{"formula": "Cs2TlVF6", "case": "(110) film, about 13 Å thick", "xc": "PBEsol", "lattice constant a [Å]": 6.482, "b-axis lattice constant [Å]": 9.167, "average nearest-neighbor distance ⟨d_NN⟩ [Å]": 2.208, "geometric thickness (center to center of the outermost atoms) [Å]": 11.72}
{"formula": "Cu2GaMg3Y3", "sg": "P-62m", "case": "lithium on the magnesium site, 1/9 substitution", "xc": "r2SCAN", "lattice constant a [Å]": 7.593, "cell parameter along the c axis [Å]": 3.907, "⟨d⟩ from the doped site to its 12 NNs [Å]": 3.127, "relative change in volume per atom [%]": -0.753}
{"formula": "Nb2PdZr2", "sg": "I4/mmm", "xc": "r2SCAN", "lattice constant a [Å]": 3.367, "cell parameter along the c axis [Å]": 16.79, "volumetric mass density [g/cc]": 8.279, "average nearest-neighbor distance ⟨d_NN⟩ [Å]": 2.873, "smallest interatomic separation [Å]": 2.817}
{"formula": "As2BaHf", "sg": "C2/m", "xc": "r2SCAN", "lattice constant a [Å]": 7.067, "b-axis lattice constant [Å]": 4.081, "cell parameter along the c axis [Å]": 7.748, "volumetric mass density [g/cc]": 7.266, "average nearest-neighbor distance ⟨d_NN⟩ [Å]": 2.888, "mean As–neighbor distance (3 nearest neighbors) [Å]": 2.769}